Calculated properties

Mg₂Pd₃Sc₃ (space group P6₃/mcm, hexagonal), Pd_Mg⁰ center, cell size N_atoms = 32 by r²SCAN -> mean outward shift of the defect site's first shell of neighbours 0.008 Å, largest shift of a host atom 0.115 Å
Ga₆Hf₅ (space group Cmmm, orthorhombic), V_Hf⁰ center (site 2 of 3), cell size N_atoms = 44 by r²SCAN -> mean outward shift of the defect site's first shell of neighbours -0.105 Å, largest shift of a host atom 0.135 Å
AsFe₃ (space group Pm-3n, cubic), Fe_As⁰ center, cell size N_atoms = 32 by r²SCAN -> mean outward shift of the defect site's first shell of neighbours -0.022 Å, largest shift of a host atom 0.022 Å
CdHgTe2 (space group P3121), neutral Te vacancy, 36-atom cell by r²SCAN -> mean outward shift of the defect site's first shell of neighbours -0.040 Å, largest shift of a host atom 1.408 Å
AuAgIn (space group I4mm), neutral In vacancy, 27-atom cell by r²SCAN -> mean outward shift of the defect site's first shell of neighbours -0.114 Å, largest shift of a host atom 0.439 Å
MnTa₃ (space group Pm-3n, cubic), Mn_Ta⁰ center, cell size N_atoms = 32 by r²SCAN -> mean outward shift of the defect site's first shell of neighbours -0.037 Å, largest shift of a host atom 0.140 Å
Ga₂La₆NO (space group Fm-3m, cubic), V_Ga⁰ center, cell size N_atoms = 30 by r²SCAN -> mean outward shift of the defect site's first shell of neighbours 0.048 Å, largest shift of a host atom 0.072 Å
SrAg2Si2 (space group I4/mmm), neutral Ag-on-Si antisite, 25-atom cell by r²SCAN -> mean outward shift of the defect site's first shell of neighbours 0.182 Å, largest shift of a host atom 0.210 Å
Al₄Co₂Mn (space group R-3m, rhombohedral), Co_Mn⁰ center, cell size N_atoms = 42 by GGA-PBEsol -> mean outward shift of the defect site's first shell of neighbours -0.022 Å, largest shift of a host atom 0.077 Å
Cd₂Te₇Zn₅ (space group R3m, rhombohedral), V_Cd⁰ center (site 1 of 2), cell size N_atoms = 42 by r²SCAN -> mean outward shift of the defect site's first shell of neighbours -0.293 Å, largest shift of a host atom 0.329 Å
AlSi₂Y (space group P-3m1, trigonal), V_Y⁰ center, cell size N_atoms = 32 by r²SCAN -> mean outward shift of the defect site's first shell of neighbours -0.035 Å, largest shift of a host atom 0.137 Å
As₂Au₃K₃ (space group R-3m, rhombohedral), Au_As⁰ center, cell size N_atoms = 32 by r²SCAN -> mean outward shift of the defect site's first shell of neighbours 0.276 Å, largest shift of a host atom 0.625 Å